Computed values

- Ru(0001) (clean surface), reaction [C2H3O2]* + Ru(tmm)(CO)3 → [C2H3O2]Ru(tmm)(CO)2* + CO (Ru(tmm)(CO)3 = tricarbonyl(trimethylenemethane)ruthenium) at a full inhibitor layer of acetic acid (bound by AcOH → C2H3O2* + ½ H2; 7.6 per nm²), supercell area of 1.57 nm²: rev-vdW-DF2//r2SCAN+rVV10 (remark: not checked against measurements; an unconfirmed saddle) ETS − E(separated reactants) 2.05 eV, surface reaction barrier starting from the adsorbed state 2.35 eV
- beta-Si₃N₄ (0001) with 6.0 OH and 6.0 NH groups per nm², reaction Ru(tmm)(CO)3 → Ru(tmm)(CO)2* + CO (Ru(tmm)(CO)3 = tricarbonyl(trimethylenemethane)ruthenium) at a full inhibitor layer of (dimethylamino)trimethylsilane (bound by SiMe3(NMe2) + H* → SiC3H9* + C2H7N; 2.0 per nm²), supercell area of 1.50 nm²: optB88-vdW//r2SCAN+rVV10 (remark: not checked against measurements; a higher saddle may lie on the way; an unconfirmed saddle; the slab has a lower form) ETS − E(separated reactants) 2.39 eV, surface reaction barrier starting from the adsorbed state 2.95 eV, ΔE‡ shift of the TS level by the inhibitor (inhibited − uninhibited, best site on each) 1.45 eV
- SiOCH model surface of methylated a-SiO₂ (2.8 Si-CH₃/nm², 1.4 OH/nm²), reaction O-H* + Ru(EtCp)2 → O-Ru(EtCp)* + EtCpH (Ru(EtCp)2 = bis(ethylcyclopentadienyl)ruthenium) at a full inhibitor layer of butanoic acid (bound by nPrCOOH + OH* → C4H7O2* + H2O; 0.7 per nm²), supercell area of 1.45 nm²: r2SCAN+rVV10 (remark: not checked against measurements; one patch of a glass that a learned potential made; the slab may have a lower form) ETS − E(separated reactants) 1.75 eV, surface reaction barrier starting from the adsorbed state 2.44 eV, ΔE‡ shift of the TS level by the inhibitor (inhibited − uninhibited, best site on each) 0.57 eV, final-state energy with products adsorbed, relative to reactants at infinite separation 1.01 eV, E(separated products) − E(separated reactants) 2.53 eV
- TiN (100), bare, reaction HfCl4 → HfCl3* + Cl* at a full inhibitor layer of butanal (bound by butanal → C4H7O* + ½ H2; 5.6 per nm²), less one molecule per cell,, supercell area of 1.78 nm²: optB88-vdW//r2SCAN+rVV10 (remark: not checked against measurements; from a constrained structure, not a true saddle; other bonds change too) ETS − E(separated reactants) -0.50 eV, ΔE‡ shift of the TS level by the inhibitor (inhibited − uninhibited, best site on each) 1.34 eV
- Co(0001) (clean surface), reaction CoCp2 → C10H9Co* + H* (by C-H scission; CoCp2 = bis(cyclopentadienyl)cobalt) at a full inhibitor layer of acetylacetone (enol) (bound by Hacac → C5H7O2* + ½ H2; 2.7 per nm²), supercell area of 1.47 nm²: r2SCAN+rVV10 (remark: not checked against measurements; the inhibitors move aside, over an unknown barrier) ETS − E(separated reactants) 2.26 eV, surface reaction barrier starting from the adsorbed state 2.89 eV, ΔE‡ shift of the TS level by the inhibitor (inhibited − uninhibited, best site on each) 3.26 eV
- amorphous Al2O3 with 7.2 OH per nm², reaction [C4H9O3P]H* + Mo(NtBu)2(NMe2)2 → [C4H9O3P]Mo(NtBu)2(NMe2)* + HNMe2 (Mo(NtBu)2(NMe2)2 = bis(tert-butylimido)bis(dimethylamido)molybdenum) at a full inhibitor layer of butylphosphonic acid (bound by BuPO3H2 + OH* → PC4H10O3* + H2O; 5.4 per nm²), 1.11 nm² cell: HSE06-D3(BJ)//r2SCAN+rVV10 (remark: not checked against measurements; one patch of a glass that a learned potential made; the reference layer relaxed to a lower form; the slab has a lower form) ETS − E(separated reactants) 0.54 eV
- non-crystalline Hf₂Si₂O₅N₂, reaction Hf-N + NH3 → Hf-NH2 + H-N of one molecule with one Hf-N bond, lowest among the bonds of this kind examined: PBE0-D3(BJ) on r2SCAN+rVV10 geometries (remark: barely checked against measurements; a learned potential made the glass; probably about 0.2 eV too low, to judge by coupled cluster on molecules; the search is unsure in glasses with a metal; the attacked bond doesn't fully break; a higher saddle may lie on the way) barrier height ΔE‡ relative to the infinitely separated molecule and glass -0.28 eV
- W(110) (clean surface), reaction [C5H13O2Si]* + Hf(OtBu)4 → OtBu* + [C5H13O2Si]Hf(OtBu)3* (Hf(OtBu)4 = tetrakis(tert-butoxo)hafnium) at a full inhibitor layer of trimethoxy(propyl)silane (bound by Si(nPr)(OMe)3 → SiC5H13O2* + CH2O* + ½ H2; 2.0 per nm²), supercell area of 1.48 nm²: rev-vdW-DF2//r2SCAN+rVV10 (remark: not checked against measurements; from a constrained structure, not a true saddle) ETS − E(separated reactants) 4.66 eV, surface reaction barrier starting from the adsorbed state 5.56 eV
- Mo(110) (clean surface), reaction MoO2Cl2 → MoO2Cl* + Cl* at a full inhibitor layer of 1-hexyne (bound by BuCCH → C6H9* + ½ H2; 5.9 per nm²), less one molecule per cell,, supercell area of 1.54 nm²: r2SCAN+rVV10 (remark: not checked against measurements; from a constrained structure, not a true saddle; the top may be a constrained point on the way into the layer) ETS − E(separated reactants) -0.10 eV
- PSG with a 1:8 P:Si atomic ratio (modeled as Si₃₂P₄O₇₄), reaction P-O + HCl → P-Cl + H-O of one molecule with one P-O bond, for one 1.57 Å bond taken as typical, with O (linking 1 P and 1 Si at 134°) displaced from the attacked P (4-fold coordinated by O): r2SCAN+rVV10 (remark: barely checked against measurements; the glass is a bond-switching model; probably about 0.2 eV too low, to judge by coupled cluster on molecules) barrier height ΔE‡ relative to the infinitely separated molecule and glass 2.15 eV, ETS − E(lowest state of the molecule beside the bond) 2.59 eV
- amorphous HfO2 with 6.7 OH per nm², reaction [C4H9S]* + HfCp2Cl2 → Cl* + [C4H9S]Hf(C5H5)2Cl (HfCp2Cl2 = dichlorobis(cyclopentadienyl)hafnium) at a full inhibitor layer of butanethiol (bound by BuSH + OH* → C4H9S* + H2O; 3.3 per nm²), less one molecule per cell,, 1.19 nm² cell: r2SCAN+rVV10 (remark: not checked against measurements; from a constrained structure, not a true saddle; one patch of a glass that a learned potential made; the constraint may raise the top; the products lie above the transition state) ETS − E(separated reactants) 0.15 eV
- amorphous SiCN:H dielectric whose H atomic fraction is 39% (represented by Si₃₆N₂₂C₂₈H₅₄), reaction Si-CH3 + HF → Si-F + CH4 of one molecule with one Si-CH3 bond, local environment of one bond selected as typical: 1.87 Å long, 1 H and 3 C on the attacked Si, 3 H and 1 Si on the outgoing C, whose other bonds lie at 105°, 113° and 114° to it: r2SCAN on r2SCAN+rVV10 geometries (remark: barely checked against measurements; the glass is a bond-switching model; probably about 0.2 eV too low, to judge by coupled cluster on molecules) barrier height ΔE‡ relative to the infinitely separated molecule and glass 1.54 eV, ETS − E(lowest state of the molecule beside the bond) 2.00 eV
- H-containing amorphous SiBCN (8 at.% H, simulated as Si₂₈B₂₄N₅₄C₈H₁₀), reaction Si-C + NH3 → Si-NH2 + H-C of one molecule with one Si-C bond, scission of one 1.93 Å bond chosen for its low-lying transition state, with 3 N and 1 C around the attacked silicon and 2 B and 2 Si around the leaving carbon, whose other bonds lie 95°, 112° and 129° from it: r2SCAN on r2SCAN+rVV10 geometries (remark: barely checked against measurements; the glass is a bond-switching model; this glass's gap and easiest reactions may be those of defects; probably about 0.2 eV too low, to judge by coupled cluster on molecules) barrier height ΔE‡ relative to the infinitely separated molecule and glass 0.64 eV, ETS − E(lowest state of the molecule beside the bond) 1.20 eV
- clean Si(001)-2×1, with one Ga atom just under the site, reaction PH3(g) → PH2* + H* (dissociative adsorption) at the two atoms of one dimer (bare Si and bare Si), 2.36 nm² cell: RPBE//r2SCAN+rVV10 (remark: r2SCAN+rVV10 missed its lab check on barriers) saddle-point energy relative to the separated reactants -0.03 eV, backward reaction barrier 1.69 eV
- a-SiC:H with 42 at.% H (modeled as Si₄₀C₄₄H₆₀), reaction Si-Si + HCl → Si-Cl + H-Si of one molecule with one Si-Si bond, at one 2.39 Å bond picked as typical, with the attacked Si bonded to 2 C and 2 Si, and the leaving Si to 1 H, 2 C and 1 Si at angles of 98°, 116° and 116° to the bond: PBE0-D3(BJ) on r2SCAN+rVV10 geometries (remark: barely checked against measurements; the glass is a bond-switching model; probably about 0.2 eV too low, to judge by coupled cluster on molecules) barrier height ΔE‡ relative to the infinitely separated molecule and glass 1.33 eV, ETS − E(lowest state of the molecule beside the bond) 1.27 eV
- Si₄₄N₆₂H₂₆ supercell representing amorphous SiN:H with 20 at% H, reaction Si-N + CH3OH → Si-OCH3 + H-N of one molecule with one Si-N bond, N bound to 3 Si is displaced from Si with 1 H and 3 N ligands, at a single representative 1.74 Å bond forming Si–N–Si angles of 111° and 126°: rev-vdW-DF2 on r2SCAN+rVV10 geometries (remark: barely checked against measurements; the glass is a bond-switching model; probably about 0.2 eV too low, to judge by coupled cluster on molecules; the attacked bond doesn't fully break) barrier height ΔE‡ relative to the infinitely separated molecule and glass 2.62 eV, ETS − E(lowest state of the molecule beside the bond) 1.07 eV